ordered Cd0.5Zn0.5S0.5Se0.5 [Pmm2, no. 25] by PET-MAD-S 1.6 (machine-learned potential) → formation energy -0.85 eV/atom
MgCdZnO3 [P3m1, no. 156], (0001) plane strained biaxially by -1% by LDA (VWN) → computed minimum direct energy gap 1.094 eV
ordered InSbSe1.5Te1.5 [Imm2, no. 44], -1% strain applied along the [001] axis by r2SCAN meta-GGA → strain energy Es 0.352 meV per atom, uniaxial stress (+ tensile, − compressive) -0.357 GPa
CoPd [R-3m, no. 166] by GGA-PBE → total magnetic moment per atom 1.08 μ_B/atom; vs expt.: CoPd (phase not stated): saturation moment per atom 1.16 μB
TiMoCN [P3m1, no. 156] by GGA-PBE → density of states N(E) averaged over approximately EF ± 0.2 eV 0.370 states/eV per atom
Nb3RuCN2 [I4mm, no. 107], at a pressure of 6 GPa by MACE-MPA-0 (machine-learned potential) → mean atomic volume 11.5 Å^3/atom
Bi2O2Te [I4/mmm, no. 139] by GGA-PBEsol → mean atomic volume 19.9 Å^3/atom
h-BN [P63/mmc], -2.4% biaxial strain in the (0001) plane by vdW-DF-cx (remark: doubtful) → harmonic mean of the directional hole effective masses 0.867 m0